Simulation summary

Task: estimate the SOGGA11 result for NiCu2Sn2Sb2 in Cm (remark: doubtful: it includes the strain energy of another functional's geometry).
Answer: formation energy referenced to the R-3m phases of NiCu2Sn4 and NiCu2Sb4 16.11 meV atom⁻¹